Calculated properties

clean (0001) surface of β-Si3N4, N atom (bonded to H and 2 Si, and to Si of the surface) of intact adsorbed SiMe3(NHSiMe3), surface coverage 0.67 nm⁻²
functional: r²SCAN ΔSCF on r²SCAN+rVV10 geometries
remark: not checked against measurements; the surface is metastable, as it has a lower form; at best metastable, as a reacted form is lower
N 1s CLS vs. N bonded to H and 2 Si in gas-phase SiMe3(NHSiMe3): 2.08 eV
initial-state part of the N 1s shift (relative to N bonded to H and 2 Si in gaseous SiMe3(NHSiMe3)): 3.54 eV
final-state (screening) part of the N 1s shift (relative to N bonded to H and 2 Si in gaseous SiMe3(NHSiMe3)): -1.46 eV

H interstitial near the Si(001) interface with HfSiO4, 0.1 Å into the Si from interface 1, the upper (001) face of Si against HfSiO4, bonded to 1 O at charge +1, bonded to 1 Si at charge -1, Fermi level at the VBM of Si, against H2 molecules
functional: HISS
remark: one site in one model; includes a wider rearrangement of the stack; not converged with the cell's size; not checked against measurements
E_form(q = +1): -0.86 eV